Simulation summary

At the r2SCAN level, InNi₄Zr(110) surface in F4̄3m, cubic (terminated by a half layer of Ni, with ZrNi₂In beneath) shows a direction-averaged surface stress (tensile positive) of 2.2 N/m.

At the r2SCAN+rVV10 level, Hg₄Te₃Se(110) surface in Pmn2₁, orthorhombic (HgSe-terminated, with HgTe beneath) shows a direction-averaged surface stress (tensile positive) of 0.2 N/m.